an O vacancy near the interface of amorphous Al2O3 on bixbyite In2O3(001), 0.0 Å into the bixbyite In2O3 from interface 1, at a site bonded to 1 Al + 2 In by HSE06 hybrid DFT (remark: one site in one model; a metastable level; not converged with the cell's size; this method missed its lab check; includes rebonding) -> vertical level above valence band of bixbyite In2O3 (charge +1 to 0) 3.23 eV, relaxation energy after the vertical transition from charge +1 to 0 1.28 eV, vertical level above valence band of bixbyite In2O3 (charge 0 to +1) 0.71 eV, relaxation energy after the vertical transition from charge 0 to +1 1.23 eV, mass-weighted distortion ΔQ (+1/0) 9.6 amu^½ Å